DFT results

Pt(111) carrying a (2×2) overlayer of O at θ = 0.25 ML in threefold fcc hollows, etch step *Pt + *OH + HBr(g) → *Pt-Br + H2O(g) (HBr turning OH into H2O; once the site has reacted with 1 HBr), 1.07 nm² surface cell | r2SCAN+rVV10 (remark: its electronic state is in doubt) | ΔZPE of adsorption before reaction 0.04 eV | zero-point vibrational energy correction to the overall reaction energy, separated reactants to separated products 0.06 eV
otherwise clean GaN(10-10), strained by −1.5% in its plane, reaction NH3(g) + CH3* → NH2* + CH4(g) (exchange with a surface group; the molecule's H atom bonds to the surface group's C atom, and the rest of the molecule stays on the surface) at a surface Ga atom, a neighbouring N bears H, 1.28 nm² cell | r2SCAN+rVV10 | zero-point correction to E_ads before reaction 0.13 eV | zero-point vibrational energy (ZPVE) correction to the reaction energy between separated reactants and separated products 0.00 eV
H-terminated Ge(110) (one H per surface Ge atom), etch step (*Ge)(*GeH)2GeBr + HBr(g) → (*Ge)(*GeH)GeBr2 + *GeH2 (HBr breaking the Ge-Ge chain bond), 1.36 nm² surface cell | r2SCAN+rVV10 | ΔZPE for reactant adsorption 0.03 eV | change in zero-point energy from the separated reactants to the product 0.05 eV
α-quartz SiO2(10-10) with a vicinal silanol density of 7.6 nm⁻², etch step (*O)SiF3 + HF(g) → *OH + SiF4(g) (HF breaking the last Si-O back bond, with a neighbouring group of the surface as the proton's relay; once the site has reacted with 2 HF), 1.31 nm² surface cell | r2SCAN+rVV10 | ΔZPE for reactant adsorption 0.08 eV
OH/H-terminated AlN(10-10) (one OH per surface Al, one H per surface N), etch step *Al + *NH2 + HF(g) → *Al-F + NH3(g) (HF turning NH2 into NH3; once the site has reacted with 1 HF), 0.93 nm² surface cell | r2SCAN+rVV10 (remark: the surface is metastable, as it has a lower form) | ΔZPE for reactant adsorption 0.08 eV | zero-point contribution to ΔE_rxn from separated reactants to separated products 0.00 eV
bare NiO(100) surface, etch step COF2(g) → COF (on 1 Ni and 1 O) + F (on 2 Ni), with the surface's Ni-O parted (COF2 breaking its C-F bond), 1.38 nm² surface cell | r2SCAN+rVV10 (remark: no Hubbard U; the adsorbed state is a chemically bound adduct; the path starts from an adduct) | ΔZPE of adsorption before reaction 0.03 eV
amorphous AlOF model, ligand transfer F* + Al(C2H5)3 → C2H5* + AlF(C2H5)2, which hands C2H5 to a top Al atom (originally bonded to 4 F and 2 O), 1.39 nm² surface cell | r2SCAN+rVV10 (remark: one site of one small amorphous model; the starting site has a lower form) | ΔZPE of adsorption before reaction 0.03 eV | zero-point vibrational energy correction to the overall reaction energy, separated reactants to separated products 0.02 eV
hydroxylated ZrO2(001) of the monoclinic phase, with 7.5 bridging OH groups per nm², reaction O-H* + TaCl5 → O-TaCl4* + HCl (first ligand exchange), 1.07 nm² supercell | r2SCAN+rVV10 | zero-point correction to the adsorption energy of the unreacted molecule 0.05 eV | change in zero-point energy from isolated reactants to isolated products -0.12 eV
2×1-reconstructed Si(001) with unrebonded SB steps, otherwise H-terminated, reaction Si3H8(g) → SiH(SiH3)2* + H* (dissociative adsorption) at two neighbouring atoms of a step's edge (bare Si and bare Si), 4.73 nm² surface cell | r2SCAN+rVV10 | zero-point correction to E_ads before reaction 0.03 eV | zero-point vibrational energy (ZPVE) correction to the reaction energy of the product relative to the separated reactants 0.06 eV